DFT results

[AM05] orthorhombic AlN₂W in Imm2, #44, using the VWN₂ cell parameters: density of states within about 0.2 eV of the Fermi level = 0.338 states/eV per atom, mean Fermi velocity = 3.617 10⁵ m/s
[GGA-PBE] tetragonal AuMn₂Zn in P4/mmm, #123 (remark: not the ground state): density of states within about 0.2 eV of the Fermi level = 0.609 states/eV per atom, mean Fermi velocity = 4.397 10⁵ m/s, spin polarisation near the Fermi level = -43.82 %, largest spin moment on one atom = 3.673 μB
[optB88-vdW] CuAu-I-type MnPt, (110) in-plane biaxial strain of -0.5% (remark: not the ground state): density of states within about 0.2 eV of the Fermi level = 0.511 states/eV per atom, mean Fermi velocity = 5.239 10⁵ m/s, spin polarisation near the Fermi level = -34.29 %, largest spin moment on one atom = 3.786 μB, energy relative to the unstrained cell = 0.590 meV/atom, mean in-plane stress, positive in tension = -1.293 GPa; vs experiment: unstrained MnPt (tetragonal, P4/mmm): ordered moment = 4.3 μB (for Mn, 290 K)
[r²SCAN+rVV10] hexagonal SSeSn in P6̄m2, #187, using the TiSSe cell parameters: density of states within about 0.2 eV of the Fermi level = 0.360 states/eV per atom
[BLYP] gamma-MoC in P-6m2: density of states within about 0.2 eV of the Fermi level = 0.234 states/eV per atom, mean Fermi velocity = 5.325 10⁵ m/s
[GGA-PBE] hexagonal FeNiPt₂ in P6̄m2, #187: density of states within about 0.2 eV of the Fermi level = 1.058 states/eV per atom, mean Fermi velocity = 3.051 10⁵ m/s, spin polarisation near the Fermi level = -61.71 %, largest spin moment on one atom = 2.915 μB
[r²SCAN] C15 HfZn₂ in Fd3̄m, #227: density of states within about 0.2 eV of the Fermi level = 1.052 states/eV per atom
[GGA-PBEsol] tetragonal Ba₂NbO₆Sb in P4/mmm, #123 (remark: doubtful): density of states within about 0.2 eV of the Fermi level = 0.164 states/eV per atom